Compound, Case, Method, Remark, "log_10 r for barrier crossing from the gas phase (r in s⁻¹ per unoccupied site, p = 1 Torr, T = 100 °C)", "log_10 r for barrier crossing from the gas phase (r in s⁻¹ per unoccupied site, p = 1 Torr, T = 200 °C)", "log_10 r for barrier crossing from the gas phase (r in s⁻¹ per unoccupied site, p = 1 Torr, T = 300 °C)", "log_10 r for barrier crossing from the gas phase (r in s⁻¹ per unoccupied site, p = 1 Torr, T = 400 °C)", Decadic logarithm of the unimolecular rate constant (s⁻¹) for reaction of the adsorbed complex at 100 °C, Decadic logarithm of the unimolecular rate constant (s⁻¹) for reaction of the adsorbed complex at 200 °C
α-cristobalite SiO2(101) with a single-silanol density of 4.9 nm⁻², "reaction O-Zr(MeCp)2(OMe)* + H2O → O-Zr(MeCp)2(OH)* + MeOH (co-reactant's ligand exchange; following O-H* + Zr(MeCp)2Me(OMe) → O-Zr(MeCp)2(OMe)* + CH4; the grafted Zr is bonded to one O of the surface), slab area 1.63 nm² per cell", transition-state theory on HSE06-D3(BJ)//r2SCAN+rVV10 with a ωB97M-V cluster correction, r2SCAN+rVV10 missed its lab check on barriers; a higher saddle may lie on the way, -3.2, -2.2, -1.5, -1.0, 2.0, 4.1